Calculated properties

HfNiGe (P63mc), (10-10) surface, 10.5 Å film
functional: DFT (r2SCAN)
calculated band gap: 0.0 eV

(100) Pt5Rh surface (Cmmm), 7.8 Å film
functional: DFT-PBEsol
calculated band gap: 0.0 eV